[r²SCAN+rVV10] free-standing (111) slab of polar orthorhombic (Pca21) HfO2 with 5 cation layers, P ∥ c, 1 × (O → 2 Cl) per face, 45 Å² cell (remark: not checked against measurements): bulk energy of the parent phase with respect to monoclinic P21/c bulk = 44.8 meV per cation, vacuum level of the positively polarized surface relative to the negatively polarized surface = -2.05 eV, shift in bulk-based ionization potential from the bare-slab value (averaged over both surfaces) = 0.77 eV
[HSE06 (partly with r²SCAN force constants) + T-matrix and Boltzmann transport] 3C-SiC (F-43m, #216), Co on the Si site, defect charge +1, concentration 1e20 cm⁻³, carrier-phonon scattering not included (remark: the same calculation in r2SCAN missed its lab check on dopants that give free carriers; the defect's scattering is probably a little low; may not be converged in the phonon mesh; from a small supercell, whose images affect the defect strongly): lattice thermal conductivity κL at 200 K = 440 W m⁻¹ K⁻¹, lattice thermal conductivity κL at 400 K = 217 W m⁻¹ K⁻¹, lattice thermal conductivity κL at 600 K = 150 W m⁻¹ K⁻¹